First-principles data

r2SCAN+rVV10 run on PbRb2Te2 (space group #14) finished: ⟨q_Bader⟩(Rb) = 0.79 e, ⟨q_Bader⟩(Pb) = 0.55 e, ⟨q_Bader⟩(Te) = -1.06 e
r2SCAN run on Ba4F6O (space group #137) finished: occupation n_5p per Ba atom = 5.9, Ba 5p-band center vs. VBM (occupied states) = -10.64 eV, occupation n_2p per O atom = 5.5, O 2p-band center vs. VBM (occupied states) = -0.07 eV, occupation n_2p per F atom = 5.8, F 2p-band center vs. VBM (occupied states) = -3.32 eV